DFT results

Compound	Symmetry	Case	Method	Result
IrAl2	Fm-3m	ε = +2% along [111], all other strain components zero	PBEsol	D(E) averaged from about 0.2 eV below to about 0.2 eV above E_F 0.428 states/eV per atom; avg. Fermi velocity v_F 8.321 10⁵ m/s; energy difference ΔE with respect to the unstrained lattice 4.163 meV per atom; axial stress under uniaxial loading (tensile positive) 4.130 GPa
Pd2Si3	P6_3/mmc	-	r2SCAN	enthalpy of formation -0.27 eV atom⁻¹
GdMnRuSi2	I-4m2	-	PET-OMat-S (machine-learned potential)	G_Hill 76.30 GPa; Young's modulus (Voigt–Reuss–Hill average) 194.3 GPa; c11 223.5 GPa; c12 105.3 GPa; c13 100.5 GPa; c33 227.4 GPa
MgCdZn2Se2S2	Cm	-	PBEsol	enthalpy of formation -0.83 eV atom⁻¹